DFT results

the NbAs(101) (I4₁md)/GaSe(0001) (P6̄m2) interface was studied in r2SCAN+rVV10, where its minimum interfacial distance equals 2.87 Å and its interface dipole Δ equals 0.44 eV.
Within r2SCAN+rVV10, the V₆Si₅(110) (Ibam)/Sb₂Te(0001) (P3̄m1) interface is found to have a W_sep of 1.86 J/m^2, a minimum interfacial distance of 2.63 Å and a Φ(film) − Φ(substrate) of 0.60 eV.
Within r2SCAN+rVV10 with HSE06 band edges, Ga₂Te₅(100) (I4/m) covered by PtSi(101) (Pnma) (remark: this method failed a lab check: a barrier's change between two metals on one substrate) is found to have a Schottky barrier to the conduction band of 1.29 eV and a Schottky barrier to the valence band of 0.20 eV.
Within r2SCAN+rVV10 with HSE06 band edges, AlAs(100) (F4̄3m) covered by ErAs(100) (Fm3̄m) (remark: this method failed a lab check: a barrier's change between two metals on one substrate; 4f levels left out) is found to have a Schottky barrier to the conduction band of 1.61 eV and a Schottky barrier to the valence band of 0.37 eV.
Se_As at the Pd(001)/GaAs(001) interface (1.56×10¹⁴ per cm²) was studied in DFT (r2SCAN) (remark: a lone dopant may differ; an idealized interface; this method failed its lab check on Si and Ge), where its relative energy (As site in bulk-like GaAs vs. main interface site) equals 1.08 eV, its energy change on moving the impurity from the main interface site to the arsenic site in the eighth atomic layer of GaAs equals 0.84 eV, its energy to move the impurity from the main interface site to the As site in the fourth atomic layer of GaAs equals 0.38 eV and its substitutional impurity energy on the arsenic site in the second atomic plane of GaAs, referenced to the principal interface site equals 0.00 eV.
Within r2SCAN with HSE06 band edges, the CaGe/6H-SiC(0001) metal-semiconductor junction (remark: this method failed its lab check) is found to have a Schottky barrier to the conduction band of 0.49 eV and a Schottky barrier to the valence band of 2.42 eV.
Within DFT (r2SCAN), Mo(110) contact on 4H-SiC(0001) with Si replaced by P at the interface (0.61×10¹⁴ per cm²) (remark: an idealized interface; this method failed its lab check on Si and Ge) is found to have a change in the conduction-band Schottky barrier with dopant segregation (doped − undoped) of -0.05 eV.
Within DFT (r2SCAN), O in place of As or P at the interface of In0.5Ga0.5As on InP(001) (0.72×10¹⁴ per cm²) is found to have a segregation energy E_seg from the InP interior of -0.04 eV and a segregation energy E_seg from the In₀.₅Ga₀.₅As interior of -0.23 eV.
the Ag₃PSe₄(010) (Pmn2₁)/CdAs₂(100) (I4₁22) interface was studied in r2SCAN+rVV10, where its W_sep equals 0.43 J/m^2, its minimum interfacial distance equals 2.49 Å and its interface dipole Δ equals -0.31 eV.
amorphous Ta0.9Sn0.1O2.45 on 4H-SiC was studied in r2SCAN with hybrid band edges (remark: a learned potential made the glass), where its valence-band edge of the semiconductor above that of the insulator equals 2.00 eV.
a film of Ir(111) on IrO₂(101) was studied in r2SCAN+rVV10, where its W_sep equals 2.70 J/m^2, its work of adhesion (limited to the metal's work of cohesion) equals 2.70 J/m^2, its contact angle θ equals 94 deg and its metal–substrate distance equals 1.71 Å.
Cmcm ZrSi2(010) on I-43d Bi4Si3O12(100) was studied in r2SCAN+rVV10 with HSE06 band edges (remark: this method failed a lab check: a barrier's change between two metals on one substrate), where its Schottky barrier to the valence band equals 2.62 eV.
Within r2SCAN with HSE06 band edges, NiGe on Si(111) is found to have a Schottky barrier to the conduction band of 0.48 eV and a Schottky barrier to the valence band of 0.64 eV.
Within r2SCAN with HSE06 band edges, the Ta₂C/4H-SiC(0001̄) metal-semiconductor junction (remark: this method failed its lab check) is found to have a Schottky barrier to the conduction band of 0.19 eV and a Schottky barrier to the valence band of 2.94 eV.
Within DFT (r2SCAN), Be in place of Ge or Si at the interface of Si0.5Ge0.5 on Si(110) (1.19×10¹⁴ per cm²) (remark: the alloy is an ordered stand-in) is found to have a substitutional impurity energy on the silicon site in the second atomic plane of Si₀.₅Ge₀.₅, referenced to the principal interface site of 0.00 eV, a substitutional impurity energy on the germanium site in the second atomic plane of Si₀.₅Ge₀.₅, referenced to the principal interface site of 0.04 eV, a relative energy (Ge site in bulk-like Si₀.₅Ge₀.₅ vs. main interface site) of -0.05 eV and a relative energy (Si site in bulk-like Si₀.₅Ge₀.₅ vs. main interface site) of -0.08 eV.
Within r2SCAN+rVV10, the TiP₂S₆(100) (Fdd2)/BaSb₂O₆(101̄2) (P3̄1m) interface is found to have a W_sep of 0.49 J/m^2, a minimum interfacial distance of 1.77 Å and an interface dipole Δ of 0.09 eV.